Simulation summary

Task: estimate the rev-vdW-DF2 result for AlGaNAs [P3m1] (same cell size and shape as GaAlNP).
Answer: computed bandgap energy 0.00 eV

Q: What does GGA-PBE give for TaNbW2As8 [Cm] (-3% biaxial strain in the (100) plane, other dimensions held)?
A: The computed bandgap energy is 0.00 eV.

As measured, unstrained SbSI (paraelectric, Pnma) has an optical gap of 1.95 eV (300 K, optical absorption edge).
Task: estimate the HSE06@PBE result for paraelectric antimony sulfoiodide [Pnma] ([010] axis strained uniaxially by -1.2%).
Answer: computed bandgap energy 2.31 eV

Q: What does GGA-PBE give for Zn₆SSe₃Te₂ [P3m1] (under 1.5 GPa pressure)?
A: The computed bandgap energy is 0.39 eV.

Task: estimate the GGA-PBE result for AlIn₄P₂Sb₃ [R3m].
Answer: computed bandgap energy 0.00 eV

In the lab, In2Ge2O7 (C2/m) at ambient pressure shows a band gap of 4.43 eV.
Q: What does PBE0@PBE give for cubic indium germanate (under 1.5 GPa pressure)?
A: The computed bandgap energy is 3.82 eV.

Q: What does r²SCAN give for Zr2Nb3C2N3 [Cm] (+4.5% uniaxial strain along [100])?
A: The computed bandgap energy is 0.00 eV.

Q: What does RPBE+D3 give for perovskite cesium calcium fluoride?
A: The computed bandgap energy is 7.60 eV.

Q: What does GGA-PBE give for GeTeO4 [Cmmm]?
A: The computed bandgap energy is 0.54 eV.

Task: estimate the r²SCAN result for PdFe₃Li₃O₈ [R-3m].
Answer: computed bandgap energy 0.70 eV

Task: estimate the r²SCAN result for Ba2OCl2 [Cmmm].
Answer: computed bandgap energy 3.30 eV

Task: estimate the r²SCAN result for Sc₂InBN₄ [Cm].
Answer: computed bandgap energy 1.19 eV